1. cubic W (#229), compressive loading in the [111] direction, uniaxial stress state: DFT-r2SCAN (remark: past the first instability in r2SCAN) d_min(W–W) at peak stress (neighbor pairs of the unstrained lattice) 1.92 angstrom, largest separation of initially neighboring tungsten atoms at the highest stress reached 3.18 angstrom